Calculated properties

a-Si₃N₄ with 4.3 NH₂/nm² and 4.3 NH/nm², RuO4 adsorbed on a full inhibitor layer of butanoic acid (bound by nPrCOOH + NH2* → C4H7O2* + NH3; 4.3 per nm²), surface cell area 1.16 nm² / rev-vdW-DF2//r2SCAN+rVV10 (remark: not checked against measurements; one patch of a glass that a learned potential made; the slab has a lower form) / molecular adsorption energy (negative if bound) -0.45 eV
bare Co(0001) surface, isopropoxodimethylaluminium adsorbed, surface cell area 0.84 nm² / optB88-vdW//r2SCAN+rVV10 (remark: not checked against measurements) / molecular adsorption energy (negative if bound) -1.69 eV
amorphous SiO2 with 4.1 OH per nm², tricarbonyl(cycloheptatriene)molybdenum adsorbed on a full inhibitor layer of bis(dimethylamino)dimethylsilane (bound by SiMe2(NMe2)2 + H* → SiC4H12N* + C2H7N; 2.1 per nm²), 1.45 nm² cell / optB88-vdW//r2SCAN+rVV10 (remark: not checked against measurements; one patch of a glass that a learned potential made; the slab has a lower form) / molecular adsorption energy (negative if bound) -1.09 eV
bare W(110), NH3 adsorbed on a full inhibitor layer of bis(dimethylamino)dimethylsilane (bound by SiMe2(NMe2)2 → SiC4H12N* + C2H6N*; 1.3 per nm²), 1.48 nm² cell / r2SCAN+rVV10 (remark: this method missed its lab check on layers' densities and losses) / molecular adsorption energy (negative if bound) -0.53 eV
bare Ru(0001) surface, (tert-butylimido)tris(dimethylamido)tantalum adsorbed on a full inhibitor layer of (dimethylamino)trimethylsilane (bound by SiMe3(NMe2) → SiC5H14N* + ½ H2; 1.9 per nm²), less one molecule per cell,, surface cell area 1.57 nm² / r2SCAN+rVV10 (remark: not checked against measurements) / molecular adsorption energy (negative if bound) -2.40 eV
a-Al₂O₃ with a surface OH coverage of 7.2 per nm², (cyclopentadienyl)trimethoxohafnium adsorbed, surface cell area 1.11 nm² / ωB97M-V//r2SCAN+rVV10 (remark: not checked against measurements; one patch of a glass that a learned potential made; the slab has a lower form) / molecular adsorption energy (negative if bound) -2.10 eV
bare Mo(110) surface, Mo(CO)6 adsorbed on a full inhibitor layer of butanal (bound by butanal → C4H7O* + ½ H2; 5.9 per nm²), less one molecule per cell,, surface cell area 1.54 nm² / optB88-vdW//r2SCAN+rVV10 (remark: not checked against measurements) / molecular adsorption energy (negative if bound) -0.55 eV
bare Cu(111) surface, RuO4 adsorbed on a full inhibitor layer of 3-hexyne (bound by hexyne → C6H9* + ½ H2; 2.7 per nm²), surface cell area 1.48 nm² / optB88-vdW//r2SCAN+rVV10 (remark: not checked against measurements; the inhibitors move aside, over an unknown barrier) / molecular adsorption energy (negative if bound) -2.81 eV